Simulation summary

rhombohedral YTlTe2 (No. 166) | DD-r2SCANH with spin-orbit coupling | energy by which the lowest direct gap exceeds the band gap with the DD-r2SCANH functional 0.78 eV
SrAg2Ge2 (I4/mmm) | r²SCAN | shear modulus 36 GPa | modulus of elasticity in tension 91 GPa
full-Heusler MnCo2Si | r²SCAN | max. atomic moment 3.08 μ_B | magnetisation μ0M 1.34 T | spin polarization ratio at the Fermi energy (absolute value) 100 % | magnetic energy difference ΔE = E_other − EFM (lowest-energy other order) 181.9 meV per magnetic atom [observed: ordered moment 3.57 μB (Heusler, for Mn), saturation magnetisation 1.27 T (full Heusler)]
rhombohedral BiSr2Cl (No. 166) | r2SCAN+rVV10 | volume 34.6 A^3/atom